Calculations on interstitial H near the interface of amorphous Al2O3 on amorphous InGa3Zn2O8 (0.6 Å into the amorphous Al2O3 from interface 1, bonded to 1 O at charge +1, bonded to 2 O at charge -1) with TASK (remark: one site in one model; a metastable level in HSE06; the H stays a proton, with its electrons on the stack's own atoms; the same calculation in HSE06 missed its lab check) yield a transition level above valence band of amorphous InGa3Zn2O8 (0/-1) of 1.33 eV.

With TASK, we obtain for near-interface oxygen vacancy in a-HfO$_2$/a-InGa$_3$Zn$_2$O$_8$ (6.3 Å into the amorphous InGa3Zn2O8 from interface 1) (remark: one site in one model; a metastable level in HSE06; the glass itself may hold the carrier; the same calculation in HSE06 missed its lab check) a transition level above valence band of amorphous InGa3Zn2O8 (+1/0) of 0.77 eV.